Within r2SCAN on r2SCAN+rVV10 geometries, a surface Hf atom (bonded to 6 O, and to Cl of the adsorbate; 1.5 Å below the adsorbate-free surface's top heavy atom; one of 2 alike) beside reacted Si(nPr)Cl3 (split into C3H7Cl2Si (on Hf and O) and Cl (on Hf)) on hydroxylated monoclinic HfO$_2$ ($\bar{1}$11) facet with 2.3 terminal OH and 2.3 μ-OH groups per nm² (adsorption density 0.76 nm⁻²) (remark: other products may be lower) is found to have a Bader effective charge of hafnium in the ground state of 2.62 e, a q$_{Bader}$(Hf) with the core hole (hole charge included) of 2.74 e and a difference between the highest and lowest initial-state Hf 4f7/2 shifts of like atoms of 0.06 eV.